DFT results

MFM capacitor at V = 0 (film: Pca21 Hf₀.₅Zr₀.₅O₂ (001), both electrodes: Mo (110)), 8 cation planes thick, ordered alloy, bcc Mo strained to fit the film, abrupt single-domain model, polarization counted from cubic fluorite, with Al in place of the metal of the electrode's first plane at its top interface, at the top electrode / RPBE on r2SCAN+rVV10 geometries (remark: the same calculation in r2SCAN+rVV10 missed its lab check; an electrode reconstructed; includes any change in the interface's bonding) / change in the electron barrier on polarization switching (pointing away from the electrode minus toward it): 0.65 eV
MFM capacitor at V = 0 (film: Pca21 HfO₂ (001), both electrodes: Al (111)), 8 cation layers, mismatch taken up by straining the fcc Al, abrupt interfaces, no domain walls, P = 0 taken at cubic fluorite / LDA on r2SCAN+rVV10 geometries (remark: the same calculation in r2SCAN+rVV10 missed its lab check; the electrode is strained by up to 7.3%; includes any change in the interface's bonding) / change in the electron barrier on polarization switching (pointing away from the electrode minus toward it): -0.21 eV
ferroelectric Pca2_1 ZrO₂(001) film sandwiched between Ti-terminated TiN(111) electrodes under short-circuit conditions, 8 cation planes thick, rock-salt TiN strained to fit the film, abrupt single-domain model, polarization counted from cubic fluorite, with 1 O added for each outermost cation at its top interface, at the bottom electrode / PBEsol on r2SCAN+rVV10 geometries (remark: the same calculation in r2SCAN+rVV10 missed its lab check; includes any change in the interface's bonding) / change in the electron barrier on polarization switching (pointing away from the electrode minus toward it): 0.30 eV
wurtzite-type Al₀.₆₇Sc₀.₃₃N(0001) capacitor with Ti-terminated TiN(111) electrodes at zero bias, 8 cation planes thick, ordered alloy with zigzag chains of the rarer cation, rock-salt TiN strained to fit the film, single domain, with Ga in place of all the outermost cations at its top interface, at the top electrode / RPBE on r2SCAN+rVV10 geometries (remark: the same calculation in r2SCAN+rVV10 missed its lab check; the electrode is strained by up to 5.6%; an interface reacted; carriers spilled into the film in r2SCAN+rVV10, so barriers and fields reflect a pinned band edge, not the interface; includes any change in the interface's bonding) / change in the electron barrier on polarization switching (pointing away from the electrode minus toward it): -1.24 eV
w-Al₀.₆₇Sc₀.₃₃N(0001) capacitor (W(110) electrodes, shorted, V = 0), 8 cation planes thick, ordered alloy with zigzag chains of the rarer cation, bcc W strained to fit the film, abrupt single-domain model, with 1/3 N removed for each outermost cation at its top interface, at the top electrode / r2SCAN+rVV10 (remark: this method missed its lab check; includes any change in the interface's bonding) / change in the electron barrier on polarization switching (pointing away from the electrode minus toward it): -0.17 eV / effective screening length: -0.007 Å
a shorted capacitor of polar (Pca21) Hf0.5Zr0.5O2 (001) between W(110) electrodes, 8 cation planes thick, ordered alloy, bcc W strained to fit the film, abrupt single-domain model, polarization counted from cubic fluorite, with Sc in place of all the outermost cations and 1/2 O removed for each outermost cation at its top interface, at the bottom electrode / RPBE on r2SCAN+rVV10 geometries (remark: the same calculation in r2SCAN+rVV10 missed its lab check; includes any change in the interface's bonding) / change in the electron barrier on polarization switching (pointing away from the electrode minus toward it): -0.60 eV
shorted capacitor of polar (Pca21) Hf0.5Zr0.5O2 (001) on Ti-ended TiN(111) and under RuAl(110), 8 cation planes thick, ordered alloy, rock-salt TiN and CsCl-type RuAl strained to fit the film, abrupt single-domain model, polarization counted from cubic fluorite, at the bottom electrode / spin-polarized r2SCAN+rVV10 on geometries relaxed without spin (remark: the same calculation in r2SCAN+rVV10 missed its lab check; includes any change in the interface's bonding) / change in the electron barrier on polarization switching (pointing away from the electrode minus toward it): 0.65 eV
ferroelectric orthorhombic (Pca2_1) Hf₀.₅Zr₀.₅O₂(001) sandwiched between RuAl(110) electrodes under short-circuit conditions, 8 cation planes thick, ordered alloy, CsCl-type RuAl strained to fit the film, abrupt single-domain model, polarization counted from cubic fluorite, with 1/2 O removed and 1/2 F added for each outermost cation at its top interface, at the bottom electrode / TASK on r2SCAN+rVV10 geometries (remark: the same calculation in r2SCAN+rVV10 missed its lab check; includes any change in the interface's bonding) / change in the electron barrier on polarization switching (pointing away from the electrode minus toward it): 0.01 eV